Computed values

Task: estimate the r²SCAN + spin-orbit coupling result for ZrFeSn in P-62m.
Answer: m_orb(Zr) for M ∥ c -0.005 μ_B and Zr orbital magnetic moment (spin quantization axis along b) -0.008 μ_B

Task: estimate the HSE06 + spin-orbit coupling result for TeSe5 in C2.
Answer: Seebeck coefficient at zero doping and T = 600 K -133 uV/K and Seebeck coefficient at zero doping and T = 900 K 32 uV/K

Q: What does r²SCAN + spin-orbit coupling give for monoclinic Fe2Ni5Pt5 in No. 12?
A: The orbital moment per Fe atom for M ∥ [1 0 −0.40] is 0.067 μ_B and the Fe orbital magnetic moment (spin quantization axis along b) is 0.077 μ_B.

Task: estimate the r²SCAN result for tetragonal Ti2FePt in No. 123 (remark: With all its spins parallel, the crystal lies 6.3 meV per spin above this order in r2SCAN, which is far less than in the model. So its spins don't follow the model, and none of these values can be relied on).
Answer: maximum spin-wave velocity 39 km s⁻¹